Computed values

Compound, Space group, Functional, Result
Ru5Pt2Si2Ge2, P3m1, PBEsol, volume 14.6 Å³/atom
B5AlN4P2, R3, PET-OMAD-S (machine-learned potential), bulk modulus 167 GPa